Simulation summary

## wurtzite GaN with Mg on 4.17% of the cation sites and Hf on 4.17% of the cation sites, stress-free, one quasi-random Ga44Mg2Hf2N48 cell, lowest unconstrained path found for polarization reversal in 48 formula units
PBEsol results
remark: not checked against measurements
polarization switching barrier: 107.2 meV per formula unit